Within r2SCAN+rVV10, P4/nmm NaMgAs(101) on Immm Sr2PdO3(101) is found to have a work of separation of 0.97 J m-2, a smallest cross-interface atomic separation of 1.90 Å and an interfacial dipole shift of 1.31 eV.